CO on hydroxylated monoclinic ZrO₂(1̄11) with 4.5 bridging OH per nm², associative (non-dissociative) adsorption at 0.75 nm⁻² | r2SCAN+rVV10 | E_def,surf: 0.03 eV | E_def(adsorbate): 0.00 eV | adsorbate-surface interaction energy relative to the deformed fragments: -0.54 eV | nonlocal dispersion component of E_ads: -0.14 eV | change in zero-point energy upon adsorption: 0.05 eV | highest harmonic ν̃ of the adsorbate: 2213 cm⁻¹
SiMe3(OMe) adsorbed on amorphous SiO2 with 2.1 OSiMe3 and 2.1 OH per nm², associative (non-dissociative) adsorption at 0.69 nm⁻² | r2SCAN+rVV10 (remark: one small patch, and a learned potential made the glass) | E_def,surf: 0.26 eV | E_def(adsorbate): 0.02 eV | adsorbate-surface interaction energy relative to the deformed fragments: -1.06 eV | nonlocal dispersion component of E_ads: -0.36 eV
AlCl₃/Ge(100)-(2×1) with SH and H on opposite ends of each dimer and every SH on the same side of the row, associative (non-dissociative) adsorption at 0.78 nm⁻² | r2SCAN+rVV10 | E_def,surf: 0.24 eV | E_def(adsorbate): 0.47 eV | adsorbate-surface interaction energy relative to the deformed fragments: -2.05 eV | nonlocal dispersion component of E_ads: -0.29 eV | change in zero-point energy upon adsorption: 0.02 eV | highest harmonic ν̃ of the adsorbate: 568 cm⁻¹
SiMe3(OMe) adsorbed on bare Rh(111), associative (non-dissociative) adsorption at 1.01 nm⁻² | r2SCAN+rVV10 | E_def,surf: 0.05 eV | E_def(adsorbate): 0.12 eV | adsorbate-surface interaction energy relative to the deformed fragments: -1.20 eV | nonlocal dispersion component of E_ads: -0.60 eV
EtOH adsorbed on a free monolayer of WSe2, coverage 0.66 per nm², intact | r2SCAN+rVV10 | E_def,surf: 0.00 eV | E_def(adsorbate): 0.00 eV | adsorbate-surface interaction energy relative to the deformed fragments: -0.29 eV | nonlocal dispersion component of E_ads: -0.19 eV
octafluorocyclobutane adsorbed on Si0.5Ge0.5(100)-(2×1), with one Cl on each dimer atom, associative (non-dissociative) adsorption at 0.82 nm⁻² | r2SCAN+rVV10 (remark: one random arrangement of the alloy) | E_def,surf: 0.00 eV | E_def(adsorbate): 0.00 eV | adsorbate-surface interaction energy relative to the deformed fragments: -0.26 eV | nonlocal dispersion component of E_ads: -0.20 eV
CoCp(CO)2 adsorbed on hydroxylated monoclinic HfO2(-111), with 2.3 terminal OH, 2.3 bridging OH and 2.3 H2O per nm², associative (non-dissociative) adsorption at 0.76 nm⁻² | r2SCAN+rVV10 | E_def,surf: 0.15 eV | E_def(adsorbate): 0.01 eV | adsorbate-surface interaction energy relative to the deformed fragments: -1.01 eV | nonlocal dispersion component of E_ads: -0.46 eV
hexafluoroacetylacetone (enol) adsorbed on TiN(111), with a full layer of NH in the places of the next N, coverage 1.08 per nm², intact | r2SCAN+rVV10 (remark: an idealized termination; a bond of the surface opens) | E_def,surf: 3.09 eV | E_def(adsorbate): 1.35 eV | adsorbate-surface interaction energy relative to the deformed fragments: -5.48 eV | nonlocal dispersion component of E_ads: -0.44 eV
acetic acid adsorbed on amorphous Si3N4 with 4.3 NH2 and 4.3 NH per nm², associative (non-dissociative) adsorption at 0.86 nm⁻² | r2SCAN+rVV10 (remark: one small patch, and a learned potential made the glass; the surface is metastable, as it has a lower form) | E_def,surf: 0.19 eV | E_def(adsorbate): 0.41 eV | adsorbate-surface interaction energy relative to the deformed fragments: -1.62 eV | nonlocal dispersion component of E_ads: -0.30 eV
HfCp2Cl2 adsorbed on bare β-Mo2N(001), associative (non-dissociative) adsorption at 0.69 nm⁻² | r2SCAN+rVV10 (remark: the surface is metastable, as it has a lower form; at best metastable, as a reacted form is lower in r2SCAN+rVV10) | E_def,surf: 0.40 eV | E_def(adsorbate): 2.97 eV | adsorbate-surface interaction energy relative to the deformed fragments: -5.48 eV | nonlocal dispersion component of E_ads: -1.13 eV
WF₆ on freestanding 1L-MoS₂, associative (non-dissociative) adsorption at 0.72 nm⁻² | r2SCAN+rVV10 | E_def,surf: 0.00 eV | E_def(adsorbate): 0.00 eV | adsorbate-surface interaction energy relative to the deformed fragments: -0.29 eV | nonlocal dispersion component of E_ads: -0.22 eV
AlEt3 adsorbed on Si(100)-(2×1), with one Cl on each dimer atom, associative (non-dissociative) adsorption at 0.85 nm⁻² | r2SCAN+rVV10 (remark: at best metastable, as a reacted form is lower in r2SCAN+rVV10) | E_def,surf: 0.01 eV | E_def(adsorbate): 0.04 eV | adsorbate-surface interaction energy relative to the deformed fragments: -0.60 eV | nonlocal dispersion component of E_ads: -0.39 eV
BuNH2 adsorbed on diamond(100)-(2×1), with one H on each dimer atom, coverage 0.99 per nm², intact | r2SCAN+rVV10 | E_def,surf: 0.00 eV | E_def(adsorbate): 0.00 eV | adsorbate-surface interaction energy relative to the deformed fragments: -0.42 eV | nonlocal dispersion component of E_ads: -0.32 eV
Cl adatom on clean IrO₂(110), 0.83 adsorbates per nm² | r2SCAN+rVV10 (remark: the thin slab distorts) | E_def,surf: 0.21 eV | adsorbate-surface interaction energy relative to the deformed fragments: -3.69 eV | nonlocal dispersion component of E_ads: -0.18 eV | change in zero-point energy upon adsorption: 0.04 eV | highest harmonic ν̃ of the adsorbate: 369 cm⁻¹
SiMe4 adsorbed on bare rutile TiO2(110), associative (non-dissociative) adsorption at 0.87 nm⁻² | r2SCAN+rVV10 | E_def,surf: 0.07 eV | E_def(adsorbate): 0.06 eV | adsorbate-surface interaction energy relative to the deformed fragments: -0.94 eV | nonlocal dispersion component of E_ads: -0.42 eV
COS adsorbate on the clean (111) surface of copper, associative (non-dissociative) adsorption at 1.14 nm⁻² | r2SCAN+rVV10 (remark: at best metastable, as a reacted form is lower in r2SCAN+rVV10) | E_def,surf: 0.03 eV | E_def(adsorbate): 0.01 eV | adsorbate-surface interaction energy relative to the deformed fragments: -0.43 eV | nonlocal dispersion component of E_ads: -0.23 eV | change in zero-point energy upon adsorption: 0.00 eV | highest harmonic ν̃ of the adsorbate: 2083 cm⁻¹